Crystal  Space group  Case  Theory  Remark  Result
SiC  F-43m  Sc on Si's site at the Si core of the Lomer edge dislocation, Burgers vector 1/2⟨110⟩, line along ⟨110⟩, glide plane (001), core structure: 5/7 ring, one defect per 12.3 Å of line  HSE06 on r2SCAN geometries  the same calculation in r2SCAN missed its lab check in Si; the crystal between the cell's cores is strongly sheared  Eb to the dislocation (q = -1, Eb > 0 attractive) 2.22 eV; Eb to the dislocation (q = 0, Eb > 0 attractive) 2.08 eV
Nb  Im-3m  substitutional Bi on the Nb site at the 1/2⟨111⟩ screw dislocation, b = 1/2⟨111⟩, line direction ⟨111⟩, defect spacing of 8.5 Å along the line  RPBE on PBEsol geometries  the same calculation in r2SCAN missed its lab check in other metals; only the best place tried, as it's hardly bound or is repelled  Eb to the dislocation, positive if attractive -0.04 eV
GaAs  F-43m  Si_Ga at the As core of the perfect 60° dislocation, Burgers vector 1/2⟨110⟩, line along ⟨110⟩, glide plane (111), core structure: glide set, with a 5/7 ring and a single period, one defect per 16.0 Å of line  HSE06 on r2SCAN geometries  the same calculation in r2SCAN missed its lab check in Si; includes the potential of a charged line, which depends on the cell  Eb to the dislocation (Eb > 0 attractive), EF − E_VBM = 0.17 eV 0.55 eV; Eb to the dislocation (Eb > 0 attractive), EF − E_VBM = 1.08 eV 0.55 eV
Mo  Im-3m  Sb on Mo's site at the ⟨100⟩ edge dislocation, Burgers vector ⟨100⟩, line along ⟨011⟩, glide plane (011), one defect per 8.9 Å of line  RPBE on PBEsol geometries  the same calculation in r2SCAN missed its lab check in other metals  Eb to the dislocation, positive if attractive 1.48 eV
AlP  F-43m  Mg_Al at the Al core of the 30° Shockley partial dislocation, Burgers vector 1/6⟨112⟩, line along ⟨110⟩, glide plane (111), core structure: glide set, with its core atoms paired along the line, one defect per 15.5 Å of line  HSE06 on r2SCAN geometries  the same calculation in r2SCAN missed its lab check in Si; includes the potential of a charged line, which depends on the cell  Eb to the dislocation (Eb > 0 attractive), EF − E_VBM = 1.21 eV 1.17 eV; Eb to the dislocation (Eb > 0 attractive), EF − E_VBM = 2.28 eV 0.18 eV
W  Im-3m  substitutional Ar on the W site at the 1/2⟨111⟩ screw dislocation, b = 1/2⟨111⟩, line direction ⟨111⟩, defect spacing of 8.2 Å along the line  RPBE on PBEsol geometries  the same calculation in r2SCAN missed its lab check  Eb to the dislocation, positive if attractive 1.51 eV
Ge  Fd-3m  Se on Ge's site at the 90° Shockley partial, Burgers vector 1/6⟨112⟩, line along ⟨110⟩, glide plane (111), core structure: glide set, with the double-period reconstruction, one defect per 16.1 Å of line  HSE06 on r2SCAN geometries  the same calculation in r2SCAN missed its lab check in Si; an electronic state is unsure  Eb to the dislocation (Eb > 0 attractive), EF − E_VBM = 0.04 eV 0.51 eV; Eb to the dislocation (Eb > 0 attractive), EF − E_VBM = 0.61 eV 1.45 eV
GaN  P63mc  Se on N's site at the threading edge (a-type) dislocation, Burgers vector 1/3⟨11-20⟩, line along [0001], glide plane (1-100), core structure: 5/7 ring, one defect per 10.4 Å of line  dielectric-dependent r2SCAN hybrid on r2SCAN geometries  the same calculation in r2SCAN missed its lab check in Si  Eb to the dislocation (q = +1, Eb > 0 attractive) 2.36 eV
GaP  F-43m  substitutional Si on the Ga site at the P-core 90° Shockley partial, Burgers vector 1/6⟨112⟩, line along ⟨110⟩, glide plane (111), core structure: glide set, with the double-period reconstruction, one defect per 15.4 Å of line  HSE06 on r2SCAN geometries  the same calculation in r2SCAN missed its lab check in Si; includes the potential of a charged line, which depends on the cell  Eb to the dislocation (Eb > 0 attractive), EF − E_VBM = 0.52 eV 0.06 eV; Eb to the dislocation (Eb > 0 attractive), EF − E_VBM = 1.48 eV 1.10 eV
GaSb  F-43m  S_Sb at the Sb core of the 90° Shockley partial dislocation, Burgers vector 1/6⟨112⟩, line along ⟨110⟩, glide plane (111), core structure: glide set, with the double-period reconstruction, one defect per 17.3 Å of line  DFT-r2SCAN  this method missed its lab check in Si; includes the potential of a charged line, which depends on the cell  dislocation binding energy with the Fermi level at the middle of the band gap, positive if attractive, defect charge +1 in the bulk and -1 at the dislocation core 1.08 eV
AlAs  F-43m  O on As's site at the As core of the 90° Shockley partial, Burgers vector 1/6⟨112⟩, line along ⟨110⟩, glide plane (111), core structure: glide set, with the double-period reconstruction, one defect per 16.1 Å of line  HSE06 on r2SCAN geometries  the same calculation in r2SCAN missed its lab check in Si; includes the potential of a charged line, which depends on the cell  Eb to the dislocation (Eb > 0 attractive), EF − E_VBM = 0.77 eV 1.88 eV; Eb to the dislocation (Eb > 0 attractive), EF − E_VBM = 1.45 eV 3.48 eV
ZnSe  F-43m  substitutional Fe on the Zn site at the Se-core 30° Shockley partial, 1/6⟨112⟩ Burgers vector, ⟨110⟩ line direction, (111) glide plane, lowest-energy core among those tried, defects 16.0 Å apart along the line  HSE06 on r2SCAN geometries  the same calculation in r2SCAN missed its lab check in Si  Eb to the dislocation (Eb > 0 attractive), EF − E_VBM = 1.03 eV 0.14 eV; Eb to the dislocation (Eb > 0 attractive), EF − E_VBM = 2.31 eV 0.14 eV
Pt  Fm-3m  oxygen interstitial at the 60-degree dislocation with a 1/2⟨110⟩ Burgers vector, b = 1/2⟨110⟩, line direction ⟨110⟩, slip plane (111), defect spacing of 8.3 Å along the line  r2SCAN on PBEsol geometries  this method missed its lab check in other metals  Eb to the dislocation, positive if attractive 1.19 eV
InP  F-43m  Si_P substitutional defect in the P core of a pure-edge Lomer dislocation, Burgers vector 1/2⟨110⟩, line along ⟨110⟩, glide plane (001), core structure: 5/7 ring, one defect per 16.7 Å of line  HSE06 on r2SCAN geometries  the same calculation in r2SCAN missed its lab check in Si; includes the potential of a charged line, which depends on the cell; the crystal between the cell's cores is strongly sheared  Eb to the dislocation (Eb > 0 attractive), EF − E_VBM = 0.44 eV 0.89 eV; Eb to the dislocation (Eb > 0 attractive), EF − E_VBM = 0.91 eV 0.89 eV
Si  Fd-3m  90° Shockley partial dislocation with an Ca interstitial, Burgers vector 1/6⟨112⟩, line along ⟨110⟩, glide plane (111), core structure: glide set, with the single-period reconstruction, one defect per 15.4 Å of line  HSE06 on r2SCAN geometries  the same calculation in r2SCAN missed its lab check; the clean core has a lower form, which was corrected for  Eb to the dislocation (Eb > 0 attractive), EF − E_VBM = 0.1 eV 2.04 eV; Eb to the dislocation (Eb > 0 attractive), EF − E_VBM = 0.98 eV 2.17 eV
BN  F-43m  As substituting for N at an undissociated screw dislocation, b = 1/2⟨110⟩, line direction ⟨110⟩, lowest-energy core structure found, one defect per 10.2 Å of line  DFT-r2SCAN  this method missed its lab check in Si  Eb to the dislocation (q = 0, Eb > 0 attractive) 1.16 eV; Eb to the dislocation (q = +1, Eb > 0 attractive) 2.27 eV
AlN  P6₃mc  Na interstitial at the c-type screw TD, pure screw, b = [0001] along its own line, minimum-energy core found, single defect in a cell 10.0 Å long along the line  dielectric-dependent r2SCAN hybrid on r2SCAN geometries  the same calculation in r2SCAN missed its lab check in Si; the core shifts or is rebuilt, so it depends on the defects' spacing  dislocation binding energy with the Fermi level at the middle of the band gap, positive if attractive, defect charge +1 in the bulk and -1 at the dislocation core 4.06 eV
C  Fd-3m  90° Shockley partial dislocation with an He interstitial, Burgers vector 1/6⟨112⟩, line along ⟨110⟩, glide plane (111), core structure: glide set, with the double-period reconstruction, one defect per 10.1 Å of line  HSE06 on r2SCAN geometries  the same calculation in r2SCAN missed its lab check in Si  Eb to the dislocation (q = 0, Eb > 0 attractive) 2.72 eV
ZnO  P63mc  N on O's site at the threading mixed (a+c) dislocation, Burgers vector 1/3⟨11-23⟩, line along [0001], glide plane (1-100), lowest core structure found, one defect per 10.4 Å of line  DFT-r2SCAN  this method missed its lab check in Si; the core shifts or is rebuilt, so it depends on the defects' spacing; may not be converged with the cell's size  dislocation binding energy with the Fermi level at the middle of the band gap, positive if attractive, defect charge 0 in the bulk and +2 at the dislocation core 0.05 eV; Eb to the dislocation (q = +1, Eb > 0 attractive) 0.82 eV; Eb to the dislocation (q = 0, Eb > 0 attractive) 0.60 eV; Eb to the dislocation (q = -1, Eb > 0 attractive) 0.31 eV
Al  Fm-3m  indium replacing aluminum at the 60-degree (1/2)⟨110⟩ dislocation, b = 1/2⟨110⟩, line direction ⟨110⟩, slip plane (111), defect spacing of 8.5 Å along the line  RPBE on PBEsol geometries  the same calculation in r2SCAN missed its lab check  Eb to the dislocation, positive if attractive 0.38 eV